First-principles data

1. amorphous InGaZnO4 (cooled at 3 K/ps), O atom (neighbours Ga at 1.83 Å (which has 4 O), Ga at 1.87 Å (5 O), In at 2.22 Å (5 O); 3.32 Å from the defect) at an O vacancy (charge 0; the missing O was bonded to 2 In and 1 Zn; nearest metals In at 1.8 Å, In at 1.9 Å, Zn at 2.0 Å, Ga at 3.0 Å and Zn at 3.4 Å), 1 eV broadening, energy scale calibrated to ZnO's measured peak: LAK with a full core hole on r2SCAN geometries (remark: not checked against measurements; a learned potential made the glass) peak cross-section of the O K-edge absorption (1st of 3 peaks) 0.77 Mb, peak cross-section of the O K-edge absorption (2nd of 3 peaks) 0.95 Mb, peak cross-section of the O K-edge absorption (3rd of 3 peaks) 0.47 Mb